Simulation summary

LDA on r2SCAN+rVV10 geometries gives a freestanding (001)-oriented tetragonal HfO2 (P42/nmc) thin film with a thickness of 6 cation layers (HCl adsorbed on both surfaces at 2 per 25 Å² each, indexed to lattice parameters 3.6, 3.6 and 5.2 Å) (remark: not checked against measurements; the bare film is only metastable) an energy change from the bare film (per HCl taken up, negative if favorable) of -1.766 eV.
PBEsol on r2SCAN+rVV10 geometries predicts that a free-standing (001) film of 6 cation layers cut from antipolar orthorhombic (Pbca) Hf0.5Zr0.5O2 (indexed on a 10.0 × 5.2 × 5.1 Å cell, Hf and Zr in alternate planes, with 2 H2O taken up on each face per 53 Å² cell) (remark: the same calculation in r2SCAN+rVV10 missed its lab check; the bare film is only metastable) has an energy change from the bare film (per H2O taken up, negative if favorable) of -2.162 eV.